Simulation summary

Q: What does r²SCAN+rVV10 give for the reaction O-H* + SiH(NMe2)3 → O-SiH(NMe2)2* + HNMe2 (SiH(NMe2)3 = tris(dimethylamino)silane) at a full inhibitor layer of (dimethylamino)trimethylsilane (bound by SiMe3(NMe2) + H* → SiC3H9* + C2H7N; 0.7 per nm²) on methyl-functionalized amorphous SiO2 (model of SiOCH) with 2.8 Si-CH3/nm² and 1.4 OH/nm² (lateral cell area: 1.45 nm²) (remark: one patch of a glass that a learned potential made; the slab may have a lower form)?
A: The length of the reacting H–N bond in the transition-state structure is 1.02 angstrom, the length of the reacting Si–O bond in the transition-state structure is 2.26 angstrom, the length of the reacting O–H bond in the transition-state structure is 1.94 angstrom and the length of the reacting Si–N bond in the transition-state structure is 1.92 angstrom.